Ba2HfPbO6 [P4/mmm] by MACE-MPA-0 (machine-learned potential) => elastic tensor component C44 66.85 GPa, isotropic Poisson ratio (VRH) 0.266, polycrystalline longitudinal elastic wave velocity v_l 5.335 km/s, transverse wave speed c_T in a polycrystalline solid 3.012 km/s, θ_D from elastic constants 399.3 K
hexagonal close-packed titanium by GFN1-xTB (tight binding) => elastic tensor component C44 46.86 GPa, isotropic Poisson ratio (VRH) 0.337, polycrystalline longitudinal elastic wave velocity v_l 7.231 km/s, transverse wave speed c_T in a polycrystalline solid 3.587 km/s, θ_D from elastic constants 454.9 K [observed: C44 46.7 GPa (hcp, single crystal, 298 K), Poisson's ratio 0.34 (>99% purity), longitudinal speed of sound 6130 m/s, or 6.13 km/s (293 K), transverse speed of sound 3125 m/s, or 3.125 km/s (298 K), Debye temperature 430 K (approximate value)]
InBNAs [R3m, no. 160], on the lattice of InBNP by PET-OMat-S (machine-learned potential) => elastic tensor component C44 31.09 GPa
LiInCo4Se8 [F-43m, no. 216] by r²SCAN => elastic tensor component C44 48.22 GPa, isotropic Poisson ratio (VRH) 0.297, polycrystalline longitudinal elastic wave velocity v_l 4.601 km/s, transverse wave speed c_T in a polycrystalline solid 2.475 km/s, θ_D from elastic constants 305.4 K